compound, space group, system, functional, result
Hf3In, "P63/mmc, No. 194", -, optB86b-vdW, lowest zone-centre optic mode frequency (negative when imaginary) 74.06 cm^-1; reflectance (589 nm) 51.58 %; refractive index at 589 nm 3.028; extinction coefficient κ (λ = 589 nm) 2.965; refractive index at 193 nm 1.658; extinction coefficient κ (λ = 193 nm) 2.133
CaFeIrGe2, "I-4m2, No. 119", (100) in-plane biaxial strain of +1.5%, MACE-MPA-0 (machine-learned potential), average volume per atom 17.9 Å^3/atom
In2Ga2AsSb3, "P3m1, No. 156", -, PET-OMat-S (machine-learned potential), C44 16.87 GPa; isotropic Poisson ratio (VRH) 0.292; Vickers hardness (empirical model) 2.949 GPa; vL (polycrystal) 3.548 km s⁻¹; isotropic aggregate VS 1.922 km s⁻¹; ΘD (elastic) 201.6 K
LiTaS3, "Pnma, No. 62", (010) in-plane biaxial strain of +2%, PET-OMAD-S (machine-learned potential), total energy per atom referenced to zero strain 4.107 meV atom⁻¹; mean in-plane normal stress in the tension-positive convention 1.901 GPa
TiCu2Al, "P63/mmc, No. 194", (0001) in-plane biaxial strain of +1.5%, HSE06, computed energy band gap 0.00 eV
CrSO4, C2/c, -, vdW-DF-cx, net spin moment 0.67 μ_B/atom
Sn4SSeTe2, "C2/m, No. 12", -, AM05, heat of formation -0.39 eV per atom
Sr2Ni2SnSi3, "Cm, No. 8", +0.75% strain applied along the [100] axis, MACE-MPA-0 (machine-learned potential), "total energy per atom referenced to zero strain 0.357 meV atom⁻¹; uniaxial stress (+ tensile, − compressive) 0.756 GPa"
Pb2CdS3, "I4/mmm, No. 139", "+1.5% biaxial strain parallel to (110), zero out-of-plane strain", MVS, computed energy band gap 0.77 eV
rock-salt yttrium nitride, "Fm-3m, No. 225", (110) in-plane biaxial strain of -0.8%, HSE06, lowest zone-centre optic mode frequency (negative when imaginary) 212.2 cm^-1
YSc2Ge4, "Immm, No. 71", keeping the YSc2Si4 lattice, r2SCAN, average DOS within approximately ±0.2 eV of the Fermi level 0.300 states/eV per atom; Voigt–Reuss–Hill shear modulus 56.91 GPa; VRH-averaged elastic modulus E 147.8 GPa; isotropic Poisson ratio (VRH) 0.298; vL (polycrystal) 5.723 km s⁻¹; isotropic aggregate VS 3.068 km s⁻¹
Cs3Tl2GaO6, "C2/m, No. 12", (010) in-plane biaxial strain of +0.75%, TPSS, computed energy band gap 1.33 eV